Calculations on Cs2Li4Br5Cl (space group I-42m) (at 0.5 GPa) with GGA-PBEsol (remark: without LO-TO splitting) yield a top optical phonon of 389 cm-1.
Calculations on Ag2CuAsTe4 (space group I-4) with GGA-PBEsol (remark: without LO-TO splitting) yield a top optical phonon of 191 cm-1.